Calculated properties

surface-bound O atom on the Al-terminated RuAl(100) slab, 1.4 O/nm², most stable site by rev-vdW-DF2 -> Δr_max (host atoms) 0.23 Å, strain energy in the host matrix 0.45 eV
gaseous Sn(NH2), name: amidotin by ωB97X-D3(BJ) -> zero-point energy EZP 0.651 eV
Ga-Zn-O in the amorphous phase (Ga:Zn at. ratio 1:2), O atom (bonded to 2 Ga and 2 Zn; 3.88 Å from the defect) at an O vacancy (charge +2; the missing O was bonded to 1 Ga and 3 Zn; nearest metals Ga at 2.1 Å, Zn at 2.2 Å, Zn at 2.4 Å, Zn at 3.1 Å and Zn at 3.1 Å) by HSE06 on r2SCAN geometries (remark: such values missed their lab check; a learned potential made the glass) -> ¹⁷O quadrupolar coupling constant C_Q 4.33 MHz
a-Ga-Zn-O (Ga:Zn = 2:1) containing an O_i defect, peroxide configuration when the defect charge is 0, one O coordinated by two Ga (1.94, 1.96 Å), the other by Ga (1.89 Å) and Zn (2.33 Å) by r2SCAN (remark: a learned potential made the glass; not checked against measurements, and a related check on crystals missed; one site in one model) -> (2−/0) transition level above the valence band 0.14 eV
alpha-quartz SiO₂, missing oxygen atom (VO), net magnetization 0 μB (q = +2), 1 μB (q = +1) by HSE06 (remark: one charge is never the lowest (negative U); such energies were too low in their lab check) -> vertical emission energy for recombination of a conduction band electron with the defect in charge state +2 1.72 eV, vertical optical ionization energy, electron to the conduction band, initial charge state +1 6.82 eV, vertical transition energy for radiative hole capture, initial charge state +1 1.01 eV, Franck-Condon photoionization energy for hole release from charge +2 6.10 eV
CH₃C(CH₂)CH₂(ads) on Al₃Ta(110) with Al termination by rev-vdW-DF2 (remark: this method missed its lab check) -> energy of formation from CH₄(g) and H₂(g) 2.62 eV
homogeneous gas-phase silylation step Al(CH₃)₂Cl + Si₂H₆ → Al(SiH₃)(CH₃)Cl + SiH₃CH₃ by ωB97M-V//ωB97X-D3(BJ) -> κ_Eckart (highest TS, 100 °C) 1.1, κ_Eckart (highest TS, 200 °C) 1, κ_Eckart (highest TS, 300 °C) 1, κ_Eckart (highest TS, 400 °C) 1
a-SiCN:H (21 at.% H, Si₄₆N₃₂C₂₆H₂₈), one Ne atom by PBE0-D3(BJ) on r2SCAN+rVV10 geometries (remark: not checked against measurements; the glass is a bond-switching model; in some cells counted from a lower form of the glass) -> insertion energy at the most favorable site (from the gas phase, negative when bound, median across 5 cells) -0.08 eV
Si-I, tantalum at an interstitial site (Taᵢ), net magnetization 3 μB (q = +2), 2 μB (q = +1) by HISS (remark: the spin is unsure; such values missed their lab check) -> Franck–Condon relaxation energy in charge state +2 after a vertical transition from charge state +1 0.09 eV, SHR in charge state +2, from the geometry of charge state +1 3.1, effective phonon energy ħΩ in charge state +2, along the +2/+1 configuration coordinate 29 meV, Franck–Condon relaxation energy in charge state +1 after a vertical transition from charge state +2 0.09 eV, SHR in charge state +1, from the geometry of charge state +2 2.9, effective phonon energy ħΩ in charge state +1, along the +2/+1 configuration coordinate 30 meV
gas-phase reaction Hf(NMe2) → Hf + NMe2 by ωB97M(2)//PBE0-D3(BJ) (remark: not checked against measurements; spin-orbit coupling is treated only roughly) -> enthalpy of bond dissociation at 298 K 353.1 kJ/mol
antipolar orthorhombic (Pbca) Hf0.5Zr0.5O2 with La on 6.25% of the cation sites, Ga on 6.25% of the cation sites and compensating vacancies on 3.12% of the O sites, stress-free, one quasi-random Hf14Zr14La2Ga2O62 cell by r2SCAN+rVV10 (remark: not checked against measurements) -> theoretical E_gap (counting any defect levels) 4.17 eV
amorphous InGaZnO_x (In/Ga/Zn molar ratio 3/1/2), O atom (neighbours Ga at 1.90 Å (which has 4 O), Zn at 2.11 Å (4 O), In at 2.25 Å (5 O), In at 2.26 Å (6 O); 2.52 Å from the defect) at an O vacancy holding one H (charge -1; as H on metal; the missing O was bonded to 2 In, 1 Ga and 1 Zn; nearest metals Zn at 1.9 Å, Ga at 2.0 Å, In at 2.1 Å, In at 2.4 Å and Ga at 3.4 Å) by r2SCAN ΔSCF (remark: not checked against measurements; a learned potential made the glass; it may ionize in a larger cell; metals trap two of the electrons, and in HSE06 such forms are almost never as stable as charge +1; without the cell's charged background, about 0.2 eV higher per unit of positive charge) -> O 1s XPS binding energy shift vs. the mean over O atoms in the defect-free film 0.68 eV
N(CH3)2 adsorbed on Mo(111) by rev-vdW-DF2 -> total net Bader charge summed over the adsorbate atoms -0.59 e, change in work function due to adsorption of one adsorbate per 1.2 nm² -0.41 eV, highest-frequency harmonic mode of the adsorbate 2917 cm^-1
BN in F4̄3m, #216, substitutional As solute on the N site at a coherent (111) twin boundary, rotational twin, defect charge q = 0 by PBEsol on r2SCAN geometries (remark: not checked against measurements) -> E_seg at the site nearest the fault plane, negative for binding -0.180 eV
bare amorphous Al2O3, surface Al atom (bonded to 4 O; 2.4 Å below the adsorbate-free surface's top heavy atom) beside reacted TiCl4 (split into Cl3Ti (on Al and O) and Cl (on Al)), coverage 0.90 per nm² by PBEsol ΔSCF on r2SCAN+rVV10 geometries (remark: its lab check passed, but had no case like this; one small patch, and a learned potential made the glass; other products may be lower) -> Al 2p3/2 CLS relative to the substrate component 0.39 eV
Cl substituting for Mo at the tetragonal MoSi₂(110)/Ti-terminated TiN(111) coincidence interface, one impurity atom per 0.71 nm², near-coincidence match of 4:9 surface cells, in-plane rotation 0.1°, misfit accommodated by straining TiN 0.9% and 0.6% by r2SCAN (remark: this method missed its lab check; an idealized interface, with no sites tried inside the TiN; the conductor would break within itself first) -> effect of solute on work of separation, per solute atom, Rice-Wang (positive = cohesion-enhancing, negative = embrittling), TiN-side fracture surface carrying the solute -5.33 eV, change in work of separation per unit area, solute on the TiN fracture surface -1.21 J m-2
gas-phase ligand exchange MoHCp(CO)3 + AlH3 → MoH2(CO)3 + AlH2Cp by r2SCAN-D4//ωB97X-D3(BJ) (remark: not checked against measurements) -> relative enthalpy ΔH of the singlet TS in step 1 of 2 at 298 K (separated reactants as zero) 58.6 kJ/mol
the gas-phase dissociative electron attachment e⁻ + BMe2(NH2) → BMe(NH2)⁻ + CH3 by PBE0-D3(BJ)//ωB97X-D3(BJ) (remark: not checked against measurements) -> thermochemical threshold Eth(0 K) 4.44 eV
InGaZnO₄ quenched into the amorphous state at 3 K ps⁻¹, O atom (neighbours Ga at 1.83 Å (which has 4 O), Zn at 1.89 Å (4 O), Ga at 2.00 Å (4 O), In at 2.65 Å (6 O); 2.06 Å from the defect) at an O vacancy (charge +2; the missing O was bonded to 2 Ga and 1 Zn; nearest metals Ga at 1.9 Å, Zn at 1.9 Å, Ga at 2.0 Å, Zn at 3.2 Å and Zn at 3.3 Å) by r2SCAN ΔSCF (remark: not checked against measurements; a learned potential made the glass; without the cell's charged background, about 0.2 eV higher per unit of positive charge) -> O 1s XPS binding energy shift vs. the mean over O atoms in the defect-free film 0.61 eV
acetic acid adsorbed on bare cubic TaN(100), distorted, coverage 0.65 per nm², reacted: split into C2H3O (on Ta) and OH (on Ta), 1 C-O bond opened by r2SCAN+rVV10 (remark: this method missed its lab check; the thin slab distorts; the surface is metastable, as it has a lower form; other products may be lower) -> reactive adsorption energy from the gas (negative if exothermic) -3.15 eV
gaseous Mg(NCO)2, name: bis(isocyanato)magnesium by ωB97M-V//ωB97X-D3(BJ) -> contribution of nitrogen 2p atomic orbitals to the molecular orbital that loses an electron on vertical ionization 60 %, contribution of oxygen 2p atomic orbitals to the molecular orbital that loses an electron on vertical ionization 36 %, root-mean-square radius of the orbital emptied on vertical ionisation 3.1 Å
gas-phase reaction Si(OMe)3(OiPr) → Si(OMe)2(OiPr) + OMe by a collision-limit estimate on PBE0-D3(BJ) (remark: not checked against measurements) -> upper bound on log10(k∞/s⁻¹) at 200 °C -34.2, upper bound on log10(k∞/s⁻¹) at 300 °C -24.8, upper bound on log10(k∞/s⁻¹) at 400 °C -18.2
clean W(110) single-crystal surface, ordered monolayer of the phosphonic acid C2H7O3P (R-PO(OH)2 → RPO3H* + ½ H2, R = ethyl), Γ = 4.04 molecules nm⁻², 2/cell by optB88-vdW on rev-vdW-DF2 geometries (remark: not checked against measurements) -> reaction energy per molecule relative to the uncoated surface and gas-phase molecules (negative = favorable) -2.95 eV
XeF2 adsorbed on hydroxylated wurtzite ZnO(10-10), with 3.0 terminal OH, 3.0 bridging OH and 3.0 H2O per nm², coverage 0.75 per nm², reacted: split into Xe (unbound) and 2 × F (on Zn), 2 Xe-F bonds opened by RPBE-D3//r2SCAN+rVV10 (remark: not checked against measurements; other products may be lower) -> reactive adsorption energy from the gas (negative if exothermic) -1.49 eV
gaseous CoCp(CO)(SMe2) by ωB97M(2)//PBE0-D3(BJ) (remark: a ground state's spin is unsure) -> energy of the triplet above the singlet 173.4 kJ/mol
a-TiO₂ (4.1 OH/nm²), inhibitor layer of acetic acid (bound by AcOH + OH* → C2H3O2* + H2O), 1.46 nm² of surface per supercell by optB88-vdW//r2SCAN+rVV10 (remark: r2SCAN+rVV10 missed its lab check on layers' densities and losses; one patch of a glass that a learned potential made) -> areal density at saturation (limit: no sites left, or further molecules bound more than 1.0 eV less strongly than the first) 4.1 molecules per nm²
reaction CHCCHCHCC* → CHCCH* + CHCC* on Si-terminated IrSi(011) (axes b < a < c) by harmonic transition-state theory on rev-vdW-DF2 (remark: this method missed its lab check on barriers) -> log10 of the rate constant of the forward reaction in s⁻¹ at 200 °C -6.0, log10 of the rate constant of the forward reaction in s⁻¹ at 300 °C -2.5, log10 of the rate constant of the forward reaction in s⁻¹ at 400 °C -0.1, log10 of the reverse rate coefficient in s⁻¹ per surface site at 300 °C, for unit coverages of the reacting species 3.1
NHNH/HfN(100) with mixed Hf/N termination by detailed balance with unit sticking on rev-vdW-DF2 (remark: this method missed its lab check on binding energies; the program warned about an electronic state) -> log10(k_des/s⁻¹) at 200 °C -15.2, log10(k_des/s⁻¹) at 300 °C -9.6, log10(k_des/s⁻¹) at 400 °C -5.8
gaseous Mo(MeCp)(CO)(NO)⁺, doublet, cation of: carbonyl(methylcyclopentadienyl)(nitrosyl)molybdenum by ωB97X-D3(BJ) -> zero-point energy EZP 3.593 eV
B3 AlAs, boron at an interstitial site (Bᵢ) by r2SCAN -> nearest-neighbour B–As distance, charge state +1 1.85 Å, nearest-neighbour B–Al distance, charge state 0 2.17 Å, nearest-neighbour B–Al distance, charge state -1 2.05 Å
a-HfO₂ (6.7 OH/nm²), tetrakis(dimethylamido)hafnium adsorbed on a full inhibitor layer of iodoethane (bound by EtI → C2H5* + I*; 1.7 per nm²), less one molecule per cell,, 1.19 nm² of surface per supercell by transition-state theory on rev-vdW-DF2//r2SCAN+rVV10 (remark: not checked against measurements; one patch of a glass that a learned potential made; with estimated vibrations) -> activation energy for molecular desorption from the Arrhenius equation at 250 °C 1.07 eV, base-10 logarithm of the rate constant for desorption of the intact molecule in s⁻¹ at 150 °C 10.0, base-10 logarithm of the rate constant for desorption of the intact molecule in s⁻¹ at 250 °C 12.5
4H-SiC:Ga (P63mc, 0.781% of Si sites, [Ga] = 3.8×10²⁰ cm⁻³), ordered array of neutral impurities on hexagonal (h) sites, 4 nearest-neighbor C, pure host's r2SCAN lattice, local symmetry 3m, spin-orbit coupling neglected by TASK on r2SCAN geometries (remark: not checked against measurements; another form is close in energy, and other methods may prefer it; one dopant per cell can't show mixed charge states) -> free holes per dopant 1